The band of the N-H stretch of hydrogen-bonded NH bonded to two Si (one mode per cell) at the reacting site after the step Ru(dmbd)(CO)3 → Ru(dmbd)(CO)2* + CO (dmbd = 2,3-dimethylbutadiene) on (0001) surface of β-Si3N4 bearing 6.0 NH2 and 6.0 NH per square nanometer (1.5 nm² cell) was studied in r2SCAN+rVV10 (remark: not checked against measurements; the product may have lower forms), where its infrared intensity (per cell, field normal to the surface) equals 3.0 km/mol.
Within r2SCAN+rVV10, a free-standing (0001) film of 6 cation layers cut from wurtzite (P63mc) ZnO (2×2 cell, with 2 × (OH⁻ added on the positive face and H⁺ added on the negative face) per 36 Å² cell) (remark: not checked against measurements) is found to have an effective coordination number in cation layer 1 (counted from the polarization's positive face) of 4.3, an effective coordination number in cation layer 2 (counted from the polarization's positive face) of 4.0, an effective coordination number in cation layer 3 (counted from the polarization's positive face) of 4.0, an effective coordination number in cation layer 4 (counted from the polarization's positive face) of 4.0, an effective coordination number in cation layer 5 (counted from the polarization's positive face) of 4.0 and an effective coordination number in cation layer 6 (counted from the polarization's positive face) of 3.8.
Within HISS, Cl on C's site next to a vacancy of Si in 4H-SiC (P63mc) (on the hexagonal site of C and the quasi-cubic site of Si, net spin 1 μB at charge 0 and 0 μB at charge -1) (remark: from an extrapolated curve; such barriers missed their lab check, and real ones can be far lower) is found to have a classical capture barrier from the configuration-coordinate curves (hole capture at charge -1) of 2.12 eV.
An N atom (bonded to 2 C and Zr, and to Si of the surface; one of 2 alike) of intact adsorbed ZrCp(NMe2)3 on dehydrated a-SiO2 (strained, exposed Si sites, 1.4 free OH nm⁻²) (coverage 0.69 per nm²) was studied in PBEsol ΔSCF on r2SCAN+rVV10 geometries (remark: not checked against measurements; one small patch, and a learned potential made the glass; the surface is metastable, as it has a lower form; partly dissociated, with a bond stretched by over 18%; at best metastable, as a reacted form is lower), where its core-level N 1s binding-energy shift (relative to N bonded to 2 C and Zr in gaseous ZrCp(NMe2)3, a mean over 3 such atoms) equals 2.16 eV.
Within ωB97M-V//ωB97X-D3(BJ), the gas-phase dissociative electron attachment e⁻ + SbMe2(NiPr2) → SbMe(NiPr2)⁻ + CH3 (remark: not checked against measurements) is found to have a thermochemical threshold energy at 0 K of 1.47 eV.
Within rev-vdW-DF2, an ordered monolayer of the alcohol C18H38O (R-OH → RO* + H*, R = octadecyl, H* on a surface anion) on bare tetragonal SrTiO3(001), SrO-ended (3.3 molecules per nm², 1 per cell) (remark: this kind of calculation missed its lab check; such changes were mostly too negative) is found to have a change in work function on coating (the step in the vacuum level, with no band bending) of 1.18 eV.
the second intermediate in the aqueous cleavage of the Si-O bond of SiF3-OSiH3 (a cluster model of SiO2) by F⁻ (6 further explicit waters, etchant at 1 mol/L, associative path; at this point: adduct) was studied in ωB97M-V/SMD//B3LYP-D4, where its Si-O Wiberg bond order (bond to the leaving group) equals 0.55, its intrinsic atomic orbital charge on the central Si equals 1.97 e and its intrinsic atomic orbital charge on the leaving O equals -1.02 e.
the aqueous cleavage of the Si-O bond of Si(CH2CH2CF3)(OH)2-OSiH3 (a cluster model of a low-k film or a silane's monolayer) by water (helped by H3PO4) (3 further explicit waters, etchant at 1 mol/L, associative path) was studied in LC-ωPBE-D3(BJ)/SMD//B3LYP-D4 (remark: this method missed its lab check; the change with temperature is unreliable), where its log10 of the Eyring rate per bond in s⁻¹ (80 °C, 1 mol/L of etchant) equals -3.2 and its log10 of the Eyring rate per bond in s⁻¹ (160 °C, 1 mol/L of etchant) equals -2.6.